Simulation summary

According to r2SCAN+rVV10, monoclinic (P21/c) ZrO2 with La on 12.5% of the cation sites and compensating vacancies on 3.12% of the O sites, with the dopants clustered on neighbouring sites (stress-free, Zr28La4O62 cell) (remark: a more distorted form of the stress-free monoclinic phase is lower) has an effective number of nearest neighbors of La of 6.3, a mean bond length of lanthanum atoms of 2.403 Å, an effective number of nearest neighbors of Zr of 6.3, a mean bond length of zirconium atoms of 2.132 Å, an effective number of nearest neighbors of O of 3.2 and a mean bond length of oxygen atoms of 2.146 Å.
At the r2SCAN+rVV10 level, the antipolar Pbca polymorph of HfO2 co-substituted with lanthanum (6.25% of metal sites) and scandium (6.25% of metal sites) and compensated by oxygen vacancies (3.12% of oxygen sites) (stress-free, one quasi-random Hf28La2Sc2O62 cell) shows an effective number of nearest neighbors of La of 6.2, a mean bond length of lanthanum atoms of 2.395 Å, an effective number of nearest neighbors of Hf of 6.6, a mean bond length of hafnium atoms of 2.126 Å, an effective number of nearest neighbors of Sc of 6.8 and a mean bond length of scandium atoms of 2.161 Å.
At the r2SCAN+rVV10 level, polar orthorhombic HfO2 whose cation sites are 6.25% La and 3.12% Ce, with 1.56% of the O sites vacant to compensate (stress-free, one quasi-random Hf29La2CeO63 cell) shows an effective number of nearest neighbors of La of 6.6, a mean bond length of lanthanum atoms of 2.392 Å, an effective number of nearest neighbors of Hf of 6.6, a mean bond length of hafnium atoms of 2.131 Å, an effective number of nearest neighbors of Ce of 6.8 and a mean bond length of cerium atoms of 2.273 Å.
According to r2SCAN+rVV10, the tetragonal P42/nmc phase of Hf0.5Zr0.5O2 with La (12.5% of cation sites) and Ti (6.25% of cation sites), charge-balanced by vacancies on 3.12% of the O sublattice (stress-free, one quasi-random Hf13Zr13La4Ti2O62 cell) (remark: the tetragonal cell is distorted, and is tetragonal only on average) has an effective number of nearest neighbors of La of 7.8, a mean bond length of lanthanum atoms of 2.441 Å, an effective number of nearest neighbors of Hf of 6.5, a mean bond length of hafnium atoms of 2.131 Å, an effective number of nearest neighbors of Zr of 6.8 and a mean bond length of zirconium atoms of 2.157 Å.
At the r2SCAN+rVV10 level, polar orthorhombic Hf0.5Zr0.5O2 whose cation sites are 6.25% La and 3.12% Ge, with 1.56% of the O sites vacant to compensate (stress-free, one quasi-random Zr15Hf14La2GeO63 cell) shows an effective number of nearest neighbors of La of 6.9, a mean bond length of lanthanum atoms of 2.391 Å, an effective number of nearest neighbors of Hf of 6.5, a mean bond length of hafnium atoms of 2.127 Å, an effective number of nearest neighbors of Zr of 6.6 and a mean bond length of zirconium atoms of 2.145 Å.
At the r2SCAN+rVV10 level, the antipolar Pbca polymorph of ZrO2 co-substituted with lanthanum (12.5% of metal sites) and silicon (6.25% of metal sites) and compensated by oxygen vacancies (3.12% of oxygen sites) (stress-free, one quasi-random Zr26La4Si2O62 cell) shows an effective number of nearest neighbors of La of 7.1, a mean bond length of lanthanum atoms of 2.434 Å, an effective number of nearest neighbors of Zr of 6.4, a mean bond length of zirconium atoms of 2.139 Å, an effective number of nearest neighbors of Si of 4.4 and a mean bond length of silicon atoms of 1.692 Å.
At the r2SCAN+rVV10 level, dual cation-doped m-Hf0.5Zr0.5O2 (P21/c) with La on 3.12% and Al on 3.12% of cation sites and charge-compensating vacancies on 1.56% of O sites (stress-free, one quasi-random Hf15Zr15LaAlO63 cell) shows an effective number of nearest neighbors of La of 5.9, a mean bond length of lanthanum atoms of 2.367 Å, an effective number of nearest neighbors of Hf of 6.6, a mean bond length of hafnium atoms of 2.121 Å, an effective number of nearest neighbors of Zr of 6.6 and a mean bond length of zirconium atoms of 2.137 Å.
At the r2SCAN+rVV10 level, La-doped polar orthorhombic Hf0.5Zr0.5O2 (Pca2₁) with La on 6.25% of cation sites and charge-compensating vacancies on 1.56% of O sites ((001) film at -2% biaxial strain, one quasi-random Hf15Zr15La2O63 cell) shows an effective number of nearest neighbors of La of 6.5, a mean bond length of lanthanum atoms of 2.386 Å, an effective number of nearest neighbors of Hf of 6.7, a mean bond length of hafnium atoms of 2.118 Å, an effective number of nearest neighbors of Zr of 6.6 and a mean bond length of zirconium atoms of 2.126 Å.
According to r2SCAN+rVV10, tetragonal P42/nmc HfO2 co-doped with La on 6.25% of cation sites and F on 3.12% of anion sites (stress-free, one quasi-random Hf30La2O62F2 cell) has an effective number of nearest neighbors of La of 7.8, a mean bond length of lanthanum atoms of 2.420 Å, an effective number of nearest neighbors of Hf of 6.6, a mean bond length of hafnium atoms of 2.136 Å, an effective number of nearest neighbors of O of 3.3 and a mean bond length of oxygen atoms of 2.145 Å.
At the r2SCAN+rVV10 level, La-doped polar orthorhombic HfO2 (Pca2₁) with La on 6.25% of cation sites and charge-compensating vacancies on 1.56% of O sites ((111) film at 0% biaxial strain, one quasi-random Hf30La2O63 cell) shows an effective number of nearest neighbors of La of 6.5, a mean bond length of lanthanum atoms of 2.389 Å, an effective number of nearest neighbors of Hf of 6.6, a mean bond length of hafnium atoms of 2.130 Å, an effective number of nearest neighbors of O of 3.3 and a mean bond length of oxygen atoms of 2.135 Å.
According to r2SCAN+rVV10, the tetragonal P42/nmc phase of Hf0.5Zr0.5O2 with La (6.25% of cation sites) and Sc (6.25% of cation sites), charge-balanced by vacancies on 3.12% of the O sublattice (stress-free, one quasi-random Hf14Zr14La2Sc2O62 cell) has an effective number of nearest neighbors of La of 7.8, a mean bond length of lanthanum atoms of 2.434 Å, an effective number of nearest neighbors of Hf of 6.7, a mean bond length of hafnium atoms of 2.135 Å, an effective number of nearest neighbors of Zr of 6.7 and a mean bond length of zirconium atoms of 2.158 Å.
At the r2SCAN+rVV10 level, tetragonal P42/nmc Hf0.5Zr0.5O2 co-doped with La on 6.25% of cation sites and F on 3.12% of anion sites (stress-free, one quasi-random Hf15Zr15La2O62F2 cell) shows an effective number of nearest neighbors of La of 7.8, a mean bond length of lanthanum atoms of 2.417 Å, an effective number of nearest neighbors of Hf of 6.6, a mean bond length of hafnium atoms of 2.138 Å, an effective number of nearest neighbors of Zr of 6.6 and a mean bond length of zirconium atoms of 2.151 Å.
At the r2SCAN+rVV10 level, monoclinic P21/c ZrO2 with 6.25% cation-site La doping and 1.56% of O sites vacant for charge compensation (clamped to the polar phase's (111) plane at +3% biaxial strain, in its own lowest orientation, one quasi-random Zr30La2O63 cell) shows an effective number of nearest neighbors of La of 6.1, a mean bond length of lanthanum atoms of 2.379 Å, an effective number of nearest neighbors of Zr of 6.6, a mean bond length of zirconium atoms of 2.145 Å, an effective number of nearest neighbors of O of 3.3 and a mean bond length of oxygen atoms of 2.148 Å.
According to r2SCAN+rVV10, perovskite-type SrTiO3 in which lanthanum replaces 1 of the strontium atoms and aluminum replaces 1 of the titanium atoms in 4 formula units (lowest arrangement found, (001) film at -3% biaxial strain, space group P2) (remark: not checked against measurements; for one orientation of the dopants) has an effective number of neighbours coordinating lanthanum of 10.6, a maximum atomic displacement of La relative to its ideal position of 0.09 Å, an avg. bond distance for Ti of 1.932 Å, a d_min of Ti bonds of 1.903 Å, an effective number of neighbours coordinating titanium of 5.9 and a maximum atomic displacement of Ti relative to its ideal position of 0.05 Å.